formula  system  functional  remark  stoichiometric-to-hydroxylated interface energy change, referenced to O2 and H2 at 0 K, uncorrected [eV per OH added]
FE Hf0.5Zr0.5O2(111) (Pca2_1) between (111)-oriented rhodium plates with no voltage across them  6 cation planes thick, ordered alloy, fcc Rh strained to fit the film, abrupt single-domain model, polarization counted from cubic fluorite, with 1/2 O added and 1/2 H added for each outermost cation at its top interface, polarized away from the top interface  PBEsol on r²SCAN+rVV10 geometries  not checked against measurements; includes any change in the interface's reconstruction  -2.37